Crystal	Space group	Theory	Mean atomic volume [A^3/atom]
Cs3Sc3Te2Se4	P-3m1	r²SCAN+rVV10	31